Computed values

At the r²SCAN level, MnCoSb (space group P63/mmc) (spin-paired calculation) shows a formation energy of 0.55 eV atom⁻¹.